When MgLi$_6$Zn in No. 123 is calculated with PET-OMAD-S (machine-learned potential), the bulk elastic modulus is 21 GPa.
When TiWCo4 in F-43m is calculated with PET-OMat-S (machine-learned potential), the bulk elastic modulus is 214 GPa.